Computed values

crystal & method & remark & result \\
\hline
ML WSSe (S side down) contacted by TiTe2 & r2SCAN+rVV10 & - & rigid work of separation 0.273 J/m2; interlayer distance 3.54 Å; contact work function 5.03 eV; ΔE_vac on adding the sheet -0.739 eV \\
ZrC(100) [Fm-3m] on TiN(100) [Fm-3m] & r2SCAN+rVV10 & - & work of separation per unit area 1.34 J/m2; shortest film–substrate distance 2.10 Å; Φ(film) − Φ(substrate) 1.31 eV \\
Nb(110) [Im-3m] on MgPdF6(01-12) [R-3] & r2SCAN+rVV10 & - & shortest film–substrate distance 2.06 Å; interface dipole Δ -2.95 eV \\
K in contact with AlSb(001) & r2SCAN with HSE06 band edges & this method failed a lab check: a barrier's change between two contacts on one III–V crystal; this method failed a lab check: a barrier's change between two nitrides or other such compounds on Si or Ge & Schottky barrier to the conduction band 0.742 eV; Schottky barrier to the valence band 0.830 eV \\
MgSe(100) [Fm-3m]/YN(100) [Fm-3m] junction & r2SCAN+rVV10 with HSE06 band edges & - & valence band offset of the film with respect to the substrate -0.725 eV; conduction band offset of the film with respect to the substrate 0.747 eV \\
Zr3Rh in contact with amorphous Al2O3 & r2SCAN with HSE06 band edges & a learned potential made the glass; doubtful & Schottky barrier to the valence band 4.64 eV \\
MoTe2(0001) [P6_3/mmc]/Pd3P2S8(0001) [P-3m1] junction & r2SCAN+rVV10 with HSE06 band edges & - & valence band offset of the film with respect to the substrate 1.88 eV; conduction band offset of the film with respect to the substrate 0.565 eV \\
NdS(100) [Fm-3m] on BaZnOS(010) [Cmcm] & r2SCAN+rVV10 & - & shortest film–substrate distance 2.92 Å; interface dipole Δ -0.444 eV \\
NbB2(0001) [P6/mmm] on top of SrTiO3(100) [Pm-3m] & r2SCAN+rVV10 with HSE06 band edges & this method failed a lab check: a barrier's change between two metals on one substrate & Schottky barrier to the conduction band 0.147 eV; Schottky barrier to the valence band 3.19 eV \\
CuAlO2(01−12)/Ru(0001) interface & r2SCAN+rVV10 with HSE06 band edges & - & Schottky barrier to the conduction band 1.73 eV \\
GaSc in contact with amorphous HfO2 & r2SCAN with HSE06 band edges & a learned potential made the glass; doubtful & Schottky barrier to the valence band 4.58 eV \\
NbPd3(001) [I4/mmm] on top of CaS(100) [Fm-3m] & r2SCAN+rVV10 with HSE06 band edges & this method failed a lab check: a barrier's change between two metals on one substrate & Schottky barrier to the conduction band 0.592 eV; Schottky barrier to the valence band 2.80 eV \\